Calculated properties

[rev-vdW-DF2 on r2SCAN+rVV10 geometries] single Mo atom on S-deficient freestanding monolayer 1H-WS2, one S atom removed from the top surface (remark: the same calculation in r2SCAN+rVV10 missed its lab check): adsorption energy at the most stable site, relative to the isolated atom (positive = bound) = 4.08 eV, ETS − E_free atom for penetration through the sheet = 0.50 eV, most favorable site energy, adatom on the perfect sheet as reference = -3.10 eV, energy relative to an adatom on the pristine sheet at the transition state for passing through = 1.48 eV